When a ZrSi2(001)/c-BN(110) stack is calculated with r2SCAN+rVV10 (remark: this method failed a lab check: work of separation), the ideal work of separation (W_sep) is 1.26 J/m^2.
We ran r2SCAN+rVV10 on a SnO2(100)/Ba3V2O8(01-12) stack and found that its ideal work of separation (W_sep) is 1.00 J/m^2, its minimum distance across the interface d_min is 2.01 Å and its interfacial dipole is 1.51 eV.
We ran r2SCAN+rVV10 on the 1L HfSe2/TaS2 interface and found that its W_ad (unrelaxed) is 0.267 J/m^2, its out-of-plane spacing between the 2D layer and the electrode is 3.33 Å, its contact work function is 6.12 eV and its shift of the vacuum level caused by the 2D overlayer is -0.245 eV.
We ran r2SCAN+rVV10 on a NaBr(100)/BaZrO3(100) stack and found that its ideal work of separation (W_sep) is 0.951 J/m^2, its minimum distance across the interface d_min is 2.78 Å and its interfacial dipole is 1.32 eV.
When a tetragonal MoO2(001)/TiSi(210) stack is calculated with r2SCAN+rVV10, the ideal work of separation (W_sep) is 2.64 J/m^2, the minimum distance across the interface d_min is 1.74 Å and the contact potential is -0.167 eV.
We ran r2SCAN+rVV10 on a Ru(0001)/BaHBr(001) stack and found that its minimum distance across the interface d_min is 2.63 Å and its interfacial dipole is 1.03 eV.
When a GaN channel with an a-Si0.8Zr0.2O2 dielectric is calculated with r²SCAN (remark: a learned potential made the glass), the mass density of the insulator is 2.63 g/cm³ and the high-frequency dielectric constant of the insulator is 2.40.
When Fm-3m ThN(100) on Fm-3m CaS(100) is calculated with r2SCAN+rVV10 with HSE06 band edges (remark: this method failed a lab check: a barrier's change between two metals on one substrate), the φ_Bn is 0.135 eV and the φ_Bp is 3.26 eV.
When a NbSe2(0001)/TiSi(110) stack is calculated with r2SCAN+rVV10, the ideal work of separation (W_sep) is 1.11 J/m^2, the minimum distance across the interface d_min is 2.44 Å and the contact potential is 1.64 eV.
When Im-3m W(100) on I4/mmm WSi2(001), fit 3 is calculated with r2SCAN+rVV10, the ideal work of separation (W_sep) is 6.00 J/m^2, the minimum distance across the interface d_min is 2.43 Å and the contact potential is -0.412 eV.
We ran r2SCAN+rVV10 with HSE06 band edges on a Pd3Te2(010)/cubic ZnS(110) stack (remark: this method failed a lab check: a barrier's change between two metals on one substrate) and found that its φ_Bn is 1.67 eV and its φ_Bp is 1.74 eV.
When an IrO2(100)/Rh(110) stack, fit 2 is calculated with r2SCAN+rVV10, the ideal work of separation (W_sep) is 3.05 J/m^2, the minimum distance across the interface d_min is 1.96 Å and the contact potential is 1.55 eV.